Calculated properties

HSE run on wurtzite ZnO in P63mc, interstitial N, charge +2, spin 1/2, about Cs symmetry, nucleus: Zn with 3 O at 1.89 to 1.96 Å and 1 N at 1.97 Å, 1.97 Å from the atom with the most spin (remark: this charge is never the stable one; the isotropic part lacks core polarization) finished: ⁶⁷Zn Fermi contact parameter a = -13.6 MHz, b(⁶⁷Zn) (hyperfine convention A∥ = a + 2b) = 0.70 MHz
rev-vdW-DF2 run on hydrogen-terminated silicon (100)-(2×1) with one hydrogen atom at each end of every dimer, band of the umbrella of CH3 bonded to Si (3 modes per cell) at the reacting site after the step Si-H* + SiMe3Cl → Si-SiMe3* + HCl, 1.2 nm² cell (remark: the product may have lower forms) finished: harmonic vibrational frequency (intensity-weighted average) = 1228 cm-1
DD-RSH-CAM run on B-ditantalum pentoxide, Mg_{Ta} center finished: (0/+) CTL above the VBM = 1.86 eV, (0/+) CTL below the CBM = 3.80 eV, (3−/2−) CTL above the VBM = 2.44 eV, (3−/2−) CTL below the CBM = 3.22 eV
rev-vdW-DF2 run on α-Al2O3(0001) (hydroxylated, bridging OH: 15.3 nm⁻²), band of the bend of OH bonded to two Al and Hf (the higher in wavenumber of 2 such; 2 modes per cell) at the reacting site before the step O-HfCl3* + H2O → O-HfCl2(OH)* + HCl (earlier: HfCl4 binds at O-H and loses Cl as HCl), 1.4 nm² cell (remark: such values missed their lab check in r2SCAN+rVV10) finished: harmonic vibrational frequency (intensity-weighted average) = 1090 cm-1
transition-state theory on HSE06-D3(BJ)//r2SCAN+rVV10 run on amorphous SiO2 with 4.1 OH per nm², reaction O-H* + Hf(NMe2)4 → O-Hf(NMe2)3* + HNMe2 (Hf(NMe2)4 = tetrakis(dimethylamido)hafnium) at a full inhibitor layer of tris(dimethylamino)(methyl)silane (bound by SiMe(NMe2)3 + H* → SiC5H15N2* + C2H7N; 1.4 per nm²), less one molecule per cell,, 1.45 nm² cell, gas at 10 Pa (remark: not checked against measurements; an upper limit; one patch of a glass that a learned potential made; other bonds change too; the slab has a lower form; with estimated vibrations) finished: log10(net TOF / s⁻¹) at 150 °C, without competing reactions = 4.1, log10(net TOF / s⁻¹) at 250 °C, without competing reactions = 4.1, log10(net TOF / s⁻¹) at 350 °C, without competing reactions = 4.0
PBE0-D3(BJ) on a saddle from the learned potential OrbMol-v2 run on gas-phase ligand exchange between RhH(CO)4 and Al(CH3)3 to form Rh(CH3)(CO)4 and AlH(CH3)2 (remark: not checked against measurements; DFT didn't confirm this saddle) finished: saddle-point electronic energy on the singlet PES relative to the reactant asymptote = 165.8 kJ mol⁻¹
rev-vdW-DF2 run on NH(ads) on RhAl(110), mixed Al–Rh termination, 1.01 nm² cell (remark: not checked against measurements) finished: mean energy of formation per adsorbate from NH3(g) and H2(g) at 1.0 per nm² = -0.24 eV, mean energy of formation per adsorbate from NH3(g) and H2(g) at 4.0 per nm² = -0.24 eV, mean energy of formation per adsorbate from NH3(g) and H2(g) at 5.9 per nm² = -0.20 eV, mean energy of formation per adsorbate from NH3(g) and H2(g) at 7.9 per nm² = -0.10 eV
ωB97M-V//ωB97X-D3(BJ) run on gas-phase ion-pair formation e⁻ + ZnCl(Me-amd) → Zn(Me-amd)⁺ + Cl⁻ + e⁻, Me-amd: N,N'-dimethylacetamidinato (remark: not checked against measurements) finished: 0 K thermochemical threshold energy = 7.64 eV
HSE run on tetragonal (P42/nmc) Hf0.5Zr0.5O2 with Gd on 3.12% of the cation sites and F on 1.56% of the anion sites, stress-free, one quasi-random Zr16Hf15GdO63F cell (remark: not checked against measurements) finished: shortest cell edge in the pseudocubic setting = 5.081 Å, intermediate pseudocubic lattice constant = 5.083 Å, maximum pseudocubic lattice parameter = 5.210 Å
scalar-relativistic LDA run on an isolated pair of neutral I and Cs atoms, lowest electronic state found, relative to the separate atoms (remark: not checked against measurements) finished: interaction energy at a separation of 0.8 Å = 805.1 eV, interaction energy at a separation of 0.9 Å = 521.3 eV, interaction energy at a separation of 1 Å = 343.7 eV, interaction energy at a separation of 1.1 Å = 233.7 eV, interaction energy at a separation of 1.2 Å = 163.2 eV, interaction energy at a separation of 1.3 Å = 115.9 eV
PBE0-D3(BJ)//ωB97X-D3(BJ) run on gas-phase electron-impact dissociative ionization e + Ni(CO)2(NH3) → Ni(CO)2⁺ + NH3 + 2e (remark: not checked against measurements; the double hybrid and the other functionals disagree) finished: 0 K thermochemical threshold energy = 8.44 eV
HSE run on 4H-SiC in P63mc, Na on C's site, 4H polytype, hexagonal (h) C site, charge +3, Na relaxed off the site, like an interstitial beside a vacancy (remark: from a small supercell, whose images affect the defect strongly) finished: minimum principal value of the onsite force-constant tensor Φii of the sodium atom = 4.5 eV/Å², on-site force constant of Na along the intermediate principal axis = 11.3 eV/Å², on-site force constant of Na along the stiffest direction = 15.0 eV/Å²
RPBE//rev-vdW-DF2 run on SiBr2_ads → SiBr_ads + Br_ads on silicon-terminated tetragonal MoSi2(112) (remark: not checked against measurements; the surface itself rearranges) finished: reaction energy relative to isolated adsorbed species, without coadsorbate interactions = -0.43 eV
ωB97M-V/SMD//B3LYP-D4 with 12 explicit outer waters run on aqueous-phase conversion of [La(H2O)9]³⁺ to [La(NO3)(H2O)7]²⁺ by uptake of NO3⁻ and loss of 2 H2O, ligand, in any protonation state: nitrate (remark: this method missed its lab check; the method's mean absolute error on like measurements is 1.8 log units) finished: log10 of the stability constant at 25 °C = 1.8, ΔrG⦵(25 °C) = -10.4 kJ mol⁻¹
RPBE on r2SCAN+rVV10 geometries run on one Ir atom on free-standing graphene with a Stone-Wales defect (remark: not checked against measurements; the atom heals the defect; the highest hop lies on one face, not in the crossing) finished: activation energy for penetration of the sheet from the site where it lands = 2.06 eV
ωB97M-V/SMD//B3LYP-D4 run on cleavage by aqueous HF of the Si–O bond in the PSG cluster model SiF3-OPO(OH)2, 3 further explicit waters, etchant at 1 mol/L, associative path (remark: this method missed its lab check) finished: relative free energy ΔG of the adduct INT3 at 25 °C with the separated reactants as reference = -26.9 kJ mol⁻¹, G_TS4 − ΣG(isolated reactants) at 25 °C (cleavage of the Si–O bond and transfer of H) = -25.7 kJ mol⁻¹, Gibbs free energy of the product complex relative to the separated reactants at 25 °C = -33.2 kJ mol⁻¹
r2SCAN with semicore states run on amorphous Ga-Zn-O with Ga:Zn = 5:1, O atom (bonded to 3 Ga at 1.84 to 1.95 Å), defect-free, quenched sample 2 (remark: such values missed their lab check; a learned potential made the glass) finished: ¹⁷O quadrupole coupling constant (C_Q) = 4.31 MHz
rev-vdW-DF2 run on single Ag_Si defect 1.4 Å beneath the Si-terminated NiSi2(111) surface (remark: this method missed its lab check on pure metals) finished: formation energy of substitutional Ag on the Si site (referenced to the elemental solids) = 1.05 eV, ΔE_seg (this site minus the equivalent site at 4.6 Å depth) = 0.52 eV
ωB97M-V/SMD//B3LYP-D4 run on Si–Si bond scission by OH⁻ in water for the silicon model cluster SiF3–SiH3, 3 further explicit waters, etchant at 1 mol/L, an alternative to the lowest path found, associative path (remark: this method missed its lab check; rough, as a constrained structure stands in for a saddle) finished: ΔG‡(25 °C, largest rise from reactants or any earlier minimum) = 75.9 kJ mol⁻¹
rev-vdW-DF2 run on MoO2(HBr)(NH) bound to the (001) face of β-Mo2N terminated by both molybdenum and nitrogen (remark: this method missed its lab check; some starts fell apart, so it may be short-lived) finished: ΔE_form, energy zero set by solid Mo and HBr, NH3, H2O and H2 gases = -2.80 eV
B2GP-PLYP-D3(BJ)//ωB97X-D3(BJ) run on gas-phase electron-impact dissociative ionization RuO2F + e⁻ → O⁺ + RuOF + 2e⁻ (remark: not checked against measurements; a ground state's spin is unsure; spin-contaminated) finished: 0 K thermochemical threshold energy = 18.72 eV
rev-vdW-DF2 run on NH2/NH-terminated β-Si3N4(0001) (6.0 NH2 nm⁻², 6.0 NH nm⁻²), band of the scissor of NH2 bonded to Hf and Si (3 modes per cell) at the reacting site before the step N-HfCl3* + NH3 → N-HfCl2(NH2)* + HCl (earlier: HfCl4 binds at N-H and loses Cl as HCl), 1.5 nm² cell (remark: such values missed their lab check in r2SCAN+rVV10) finished: harmonic vibrational frequency (intensity-weighted average) = 1520 cm-1
ωB97M-V//ωB97X-D3(BJ) run on dissociative electron attachment to gas-phase TaBr2 yielding Br⁻ and TaBr (remark: not checked against measurements; includes a large, rough spin-orbit shift; a ground state's spin is unsure) finished: 0 K thermochemical threshold energy = 0.97 eV
CCSD(T)//ωB97X-D3(BJ) run on gas-phase dissociative ionization e⁻ + SiMeBr3 → SiMeBr2 + Br⁺ + 2 e⁻ (remark: not checked against measurements) finished: 0 K thermochemical threshold energy = 15.61 eV